First-principles data

silicon-I, H_{i}–N_{Si}, charge 0, C3v symmetry, local vibrational mode: the highest of 3, mainly a stretch of Si-H by HSE06 at r2SCAN's lattice -> harmonic frequency calculated in the 64-atom host supercell with one k-point 2261 1/cm